Calculated properties

* CO/Mo(110) with 12.5 CO nm⁻² preadsorbed, surface cell area 1.12 nm²: rev-vdW-DF2 net Bader charge of the adsorbate -0.44 e, work-function difference between the surface with and without the adsorbate 0.39 eV, maximum harmonic vibrational wavenumber of the adsorbate 1861 1/cm
* CHCCHC/Ru(10-11): rev-vdW-DF2 net Bader charge of the adsorbate -1.02 e, adsorbate-induced work function change, one adsorbate per 0.93 nm² -0.41 eV, maximum harmonic vibrational wavenumber of the adsorbate 3054 1/cm